DFT results

## (0001)-oriented wurtzite Al0.67Sc0.33N between shorted (111)-oriented aluminum electrodes, 8 cation planes thick, ordered alloy with zigzag chains of the rarer cation, fcc Al strained to fit the film, abrupt single-domain model, with 2/3 N added for each outermost cation at its top interface, polarized toward the top interface
TASK on r2SCAN+rVV10 geometries results
remark: the same calculation in HSE06 missed its lab check; an electrode reconstructed
electron barrier (interface that the polarization points away from): 1.24 eV
electron barrier (interface that the polarization points toward): 1.30 eV
hole barrier (interface that the polarization points away from): 2.76 eV
hole barrier (interface that the polarization points toward): 2.70 eV

## Ru(0001), with a quarter layer of O in hcp hollows (2×2), C atom (in C8H10O2Ru; bonded to 3 C and Ru; one of 2 alike) of the adsorbed product of the step Ru(dmbd)(CO)3 → Ru(dmbd)(CO)2* + CO* (dmbd = 2,3-dimethylbutadiene), coverage 0.99 per nm²
r2SCAN ΔSCF on r2SCAN+rVV10 geometries results
remark: its lab check passed, but had no case like this; the product may have lower forms
core-level C 1s binding energy (from the Fermi level, calibrated to one measured line): 284.46 eV

## B11 TiCu
RPBE + Boltzmann transport with electron-phonon scattering results
remark: the same calculation in r2SCAN missed its lab check on Hall coefficients for a constant mean free path
ordinary weak-field Hall coefficient at 295 K (negative if electron-like) (field along a): 0.881 ×10⁻¹⁰ m³/C
ordinary weak-field Hall coefficient at 295 K (negative if electron-like) (field along c): 0.579 ×10⁻¹⁰ m³/C
ordinary weak-field Hall coefficient at 295 K (negative if electron-like) (averaged over directions): 0.781 ×10⁻¹⁰ m³/C
phonon-limited Hall mobility at 295 K (from the means over directions): 4.1 cm²/(V s)

## hydrogenated a-SiC containing 42 atom % H (Si40C44H60 supercell), reaction Si-H + H2O → Si-OH + H2 of one molecule with one Si-H bond, at one 1.49 Å bond picked for a low transition state, with the attacked Si bonded to H at 1.49, C at 1.85, C at 1.93 and C at 1.97 Å, and the leaving H to 1 Si, at the transition state
r2SCAN+rVV10 results
remark: the glass is a bond-switching model
Bader charge of the attacked Si: 2.74 e
Bader charge of the leaving H: -0.52 e
Bader charge of the molecule's O: -1.30 e
Bader charge of the transferred H: 0.44 e

## the transition state of the gas-phase oxidative addition IrCl3 + H2 → IrH2Cl3, triplet path, step 2 of 2
ωB97X-D3(BJ) results
H-H distance (bond that the reaction breaks): 2.21 Å
H-H Mayer bond order (bond that the reaction breaks): 0.00
Ir-H distance (shorter bond that the reaction forms): 1.55 Å
Ir-H Mayer bond order (shorter bond that the reaction forms): 0.91
Ir-H distance (longer bond that the reaction forms): 1.57 Å
Ir-H Mayer bond order (longer bond that the reaction forms): 0.87

## splitting of Ti(C2H5)Br3* into TiBr3* and C2H5* on the Al3Ti(110) surface with aluminum as the outermost layer
harmonic transition-state theory on RPBE//rev-vdW-DF2 results
log10 of the forward rate constant in s⁻¹ (200 °C): 9.3
log10 of the forward rate constant in s⁻¹ (300 °C): 10.1
log10 of the forward rate constant in s⁻¹ (400 °C): 10.6

## clean Cu(111), tetrakis(ethylmethylamido)hafnium adsorbed on a full inhibitor layer of butylphosphonic acid (bound by BuPO3H2 → PC4H10O3* + ½ H2; 5.4 per nm²), less one molecule per cell,, 1.48 nm² cell
rev-vdW-DF2//r2SCAN+rVV10 results
remark: not checked against measurements; the reference layer relaxed to a lower form
molecular adsorption energy (negative if bound): -0.54 eV

## substitutional Ag atom in the top layer of Ir(100)
RPBE on rescaled rev-vdW-DF2 geometries results
remark: the same calculation in rev-vdW-DF2 missed its lab check on pure metals; the real surface reconstructs, unlike this one
substitution energy (Ag taken from solid Ag, Ir returned to solid Ir): -0.13 eV
segregation energy (from the like site 3.8 Å deep, negative if this site is favored): -1.59 eV

## glassy InGaZnO4, Zn atom (bonded to 4 O; 2.63 Å from the defect) at an O vacancy (charge +2; the missing O was bonded to 2 In, 1 Ga and 1 Zn; nearest metals Ga at 2.1 Å, In at 2.4 Å, Zn at 2.6 Å, In at 2.8 Å and Zn at 3.2 Å)
r2SCAN meta-GGA results
remark: not checked against measurements; a learned potential made the glass; includes a lasting rearrangement of the glass; without the cell's charged background, about 0.2 eV higher per unit of positive charge; with the core hole its sign may differ
initial-state Zn 1s binding-energy shift (relative to its element's mean in the defect-free film): 0.31 eV
initial-state Zn 1s binding-energy shift (relative to the same atom without the defect): 0.27 eV

## amorphous oxide with a metal composition of In:Ga:Zn = 1:1:2, Zn atom (neighbours O at 1.90, 2.03 and 2.03 Å; H at 1.68 Å; nearest metal In at 2.84 Å; 1.68 Å from the defect) at interstitial H (charge -1; as H on metal; nearest metals Zn at 1.7 Å, In at 2.0 Å, Zn at 2.5 Å, Ga at 3.1 Å and Zn at 3.1 Å)
LAK ΔSCF on r2SCAN geometries results
remark: not checked against measurements; a learned potential made the glass; usually not the lowest form at this charge; without the cell's charged background, about 0.2 eV higher per unit of positive charge
core-level Zn 2p binding-energy shift (relative to its element's mean in the defect-free film): -0.17 eV

## (101) surface of α-cristobalite SiO2 with a single-silanol density of 4.9 nm⁻², N atom (in C7H13N2Zr; bonded to 2 C and Zr) of the adsorbed product of the step O-Zr(C5H5)(NMe2)2* + NH3 → O-Zr(C5H5)(NH2)(NMe2)* + HNMe2 (earlier: ZrCp(NMe2)3 binds at O-H and loses NMe2 as HNMe2), coverage 0.61 per nm²
HSE06 ΔSCF on r2SCAN+rVV10 geometries results
remark: not checked against measurements; the product may have lower forms
core-level N 1s binding-energy shift (relative to N bonded to 2 C and Zr in gaseous ZrCp(NMe2)3): 0.54 eV

## zinc-blende GaAs (F-43m), Cr on Ga's site, charge -1, 4 unpaired electrons, no free-carrier scattering, 1e20 defects/cm³
HSE06 (partly with r2SCAN force constants) + T-matrix and Boltzmann transport results
remark: the same calculation in r2SCAN missed its lab check on dopants that give free carriers; the defect's scattering is probably a little low; leaves out scattering by the defect's spin or reorientation; rough, as its electronic state depends on the k-points
lattice thermal conductivity at 300 K (with only the defect's force-constant change): 18.2 W/(m K)

## 3C-SiC, Ge_C, charge +2, 2 unpaired electrons, no free-carrier scattering
r2SCAN + T-matrix and Boltzmann transport results
remark: this method missed its lab check on dopants that give free carriers; the defect's scattering is probably a little low; leaves out scattering by the defect's spin or reorientation; may not be converged in the phonon mesh; rough, as its electronic state depends on the k-points
threshold defect concentration (lowering the lattice thermal conductivity at 300 K by 10%): 1.7e+18 cm⁻³
threshold defect concentration (lowering the lattice thermal conductivity at 300 K by 50%): 4.4e+19 cm⁻³

## gas-phase dissociation Zn(CH2SiMe3)Cl → Zn(CH2SiMe3) + Cl
B2GP-PLYP-D3(BJ)//ωB97X-D3(BJ) results
remark: not checked against measurements
bond dissociation energy at 0 K: 4.61 eV

## rearranged OH-bearing amorphous Al2O3 slab with 0.9 F atoms per nm² in place of OH, 1.11 nm² cell
HSE06//r2SCAN+rVV10 results
remark: one patch of a glass that a learned potential made
highest occupied level of the slab's upper half (relative to vacuum): -6.89 eV
lowest unoccupied level of the slab's upper half (relative to vacuum): -1.60 eV

## amorphous oxide with a metal composition of In:Ga:Zn = 2:1:3, In atom (neighbours O at 2.04, 2.11, 2.12, 2.15 and 2.26 Å; nearest metal Ga at 2.93 Å; 4.78 Å from the defect) at an O vacancy (charge +1; the missing O was bonded to 2 In and 1 Zn; nearest metals In at 2.1 Å, In at 2.3 Å, Zn at 2.3 Å, In at 3.0 Å and In at 3.2 Å)
r2SCAN meta-GGA results
remark: not checked against measurements; a learned potential made the glass; this method's Ga and In couplings were 30 to 70% too small in two measured radicals; the isotropic part lacks core polarization; this form is never the stable one in HSE06
isotropic ¹¹⁵In hyperfine coupling: 130 MHz
principal ¹¹⁵In hyperfine value (smallest in size): 127 MHz
principal ¹¹⁵In hyperfine value (middle in size): 127 MHz
principal ¹¹⁵In hyperfine value (largest in size): 137 MHz